Simulation summary

## TaFeCoNi (space group Pmmm)
r2SCAN results
ħω_p: 3.82 eV
root-mean-square Fermi velocity: 4.61 ×10⁵ m/s
figure of merit ρ0λ: 17.1 ×10⁻¹⁶ Ω m²
smallest principal plasma frequency: 3.70 eV
maximum plasma frequency: 3.93 eV
best-axis ρλ: 16.4 ×10⁻¹⁶ Ω m²

## BaAu2Al (space group Pnma)
r2SCAN results
ħω_p: 3.15 eV
root-mean-square Fermi velocity: 4.68 ×10⁵ m/s
figure of merit ρ0λ: 25.2 ×10⁻¹⁶ Ω m²
smallest principal plasma frequency: 2.51 eV
maximum plasma frequency: 3.68 eV
best-axis ρλ: 17.7 ×10⁻¹⁶ Ω m²

## FeGe2 (space group Fm-3m, No. 225)
r2SCAN results
ħω_p: 3.42 eV
root-mean-square Fermi velocity: 3.74 ×10⁵ m/s
figure of merit ρ0λ: 17.3 ×10⁻¹⁶ Ω m²

## Mg2Ag2Ga (space group C2/m)
r2SCAN results
ħω_p: 5.80 eV
root-mean-square Fermi velocity: 8.96 ×10⁵ m/s
figure of merit ρ0λ: 14.2 ×10⁻¹⁶ Ω m²
smallest principal plasma frequency: 5.19 eV
maximum plasma frequency: 6.11 eV
best-axis ρλ: 12.1 ×10⁻¹⁶ Ω m²